DFT results

Compound, System, Functional, Remark, Core-level Si 2p binding-energy shift (relative to the mean line inside the Si) [eV]
nitrided SiO2 on Si(001), Si atom (bonded to 2 O at 1.63 to 1.64 Å and 2 N at 1.79 Å; 2.8 Å into the amorphous SiO2 from the interface) in a stack, r2SCAN ΔSCF on HSE06 geometries, atoms' shifts narrowly missed their lab check; one small model of the interface; the frozen core made Si's shifts 12% too large in test molecules; includes this model's interface dipole, 3.95